{"compound": "scheelite-type YVO4", "lab value": "YVO4 (I41/amd): band gap = 3.5 eV", "method": "an optimally tuned hybrid with spin-orbit coupling", "computed electronic band gap [eV]": 4.82}